| crystal | symmetry | theory | remark | alloy formation enthalpy from the P21/c parent compounds HgCN2 and HgCP2 [meV per atom] |
|---|---|---|---|---|
| Hg2C2P3N | P2_1 | r²SCAN+rVV10 | doubtful: the cell and its end members may not have kept one structure | -92.65 |